First-principles data

HSE06 + spin-orbit coupling gives holes in clinopyroxene CaZnGe2O6 (C2/c) a highest power factor over relaxation time (300 K) of 10 ×10¹⁰ W/(m K² s), a highest power factor over relaxation time (600 K) of 17 ×10¹⁰ W/(m K² s) and a highest power factor over relaxation time (900 K) of 18 ×10¹⁰ W/(m K² s).
r2SCAN+rVV10 with HSE06 band edges gives orthorhombic BiInO$_{3}$(100)/monoclinic Ca$_{3}$WO$_{6}$(010) (remark: this method missed its lab check) a conduction offset (film less substrate) of 0.08 eV.
r2SCAN + spin-orbit coupling gives CrNiRh$_{6}$ (P4/mmm) an orbital moments (spins along c, Cr) of 0.012 μB and an orbital moments (spins along a, Cr) of 0.013 μB.
DFT (r2SCAN) predicts that Ni3Pt2Ga2 (C2/m) has a field gradient Vzz (Pt) of -9.03 ×10²¹ V/m² and a field gradient's asymmetry (Pt) of 0.93.
DD-RSH-CAM gives Zr on Lu's site in TlLuTe2 (R-3m) a transition level above valence band (+1/0) of 0.22 eV, a transition level below conduction band (+1/0) of 0.77 eV, a transition level above valence band (0/-1) of 0.73 eV and a transition level below conduction band (0/-1) of 0.27 eV.
r2SCAN + spin-orbit coupling gives Co$_{2}$PdRhSe$_{6}$ (R3) a magnetic anisotropy constant of 0.61 MJ/m³ and a magnetic anisotropy energy of 0.35 meV per magnetic atom.
r2SCAN with HSE06 band edges predicts that a tungsten dopant on a tantalum site in 1:2 ordered perovskite Ba$_{3}$MgTa$_{2}$O$_{9}$ (in the growth that favours it most) (remark: further charges may be stable) has a formation energy with Fermi level at valence band top (charge +1) of -3.24 eV, a formation energy with Fermi level at valence band top (charge 0) of 0.66 eV, a formation energy with Fermi level at valence band top (charge -1) of 4.92 eV and a formation energy with Fermi level at valence band top (charge -2) of 9.49 eV.
DFT (r2SCAN) gives Sc$_{2}$Fe$_{3}$Ru (P6$_{3}$/mmc) a bulk modulus of 139 GPa.